Task: estimate the HSEsol result for MgZrIrAl [F-43m].
Answer: electron effective mass m* 1.12 m₀

Q: What does HSE give for Hf$_{2}$CuAs$_{4}$ [#115]?
A: The N(E) within ~0.4 eV of E$_{F}$ is 0.168 states/eV per atom.

Task: estimate the r2SCAN+SOC result for the HfCuZn(10$\bar{1}$0) surface [#189] (d$_{slab}$ = 17.5 Å) (remark: doubtful: it includes the strain energy of another functional's geometry).
Answer: surface energy per unit area 2.36 J/m2

Q: What does HSE03 give for the point defect Cu$_{Ni}^{0}$ in NiCu$_{3}$ [#139] (supercell size: 32 atoms)?
A: The N(E) within ~0.4 eV of E$_{F}$ is 0.293 states/eV per atom.

Task: estimate the GGA-PBEsol result for the point defect O$_{i}^{0}$ in Pb$_{2}$FeNbO$_{6}$ [#38] (supercell size: 30 atoms) (remark: not the ground state).
Answer: maximum atomic displacement in the host lattice 0.975 angstrom

Q: What does PBEsol+DMFT give for Zr$_{2}$Co$_{2}$Ga [#12]?
A: The calculated electronic band gap is 0.00 eV.

Q: What does LDA give for TlAsTe$_{2}$ [#166] (remark: doubtful: the gap is so narrow that the bands may be crossed or inverted)?
A: The calculated electronic band gap is 0.10 eV.
In the lab, TlAsTe2 (amorphous) shows an optical gap of 0.62 eV (300 K).

Q: What does GGA-PBEsol give for TiNbCo$_{4}$Al$_{2}$ [#123]?
A: The atomic volume is 12.4 Å^3/atom.

Task: estimate the r²SCAN result for the LaFeSn$_{3}$(100) surface [#107] (d$_{slab}$ = 7.0 Å).
Answer: net spin moment 0.45 Bohr magnetons per atom

Task: estimate the r²SCAN result for the point defect Vac$_{Ge}^{0}$ (site 3 of 6) in ordered Sn$_{0.25}$Ge$_{0.75}$ [#12] (supercell size: 32 atoms).
Answer: average outward displacement of the defect's nearest neighbors -0.311 angstrom and maximum atomic displacement in the host lattice 0.521 angstrom

Q: What does BLYP give for the Lu$_{5}$Ir$_{2}$(001) surface [#15] (d$_{slab}$ = 10.4 Å)?
A: The vacuum work function is 2.45 eV.

Task: estimate the PET-MAD-S 1.6 (machine-learned potential) result for Fr$_{2}$GeAs$_{2}$ [#72].
Answer: E$_{form}$ -0.47 eV atom⁻¹